Formula, Symmetry, System, Theory, Remark, Result
C11b niobium disilicide, I4/mmm, -, PBEsol, without LO-TO splitting, top zone-centre optical mode 335 1/cm
GaCuSiO4, I212121, under an applied pressure of 3 GPa, r2SCAN, -, unit cell dimension a 6.889 angstrom; cell length b 6.768 angstrom; cell length c 6.638 angstrom; calculated density 4.836 g/cm3; average distance from each atom to its closest neighbor 1.711 angstrom; mean bond length between the Ga site and its 4 nearest neighbours 1.853 angstrom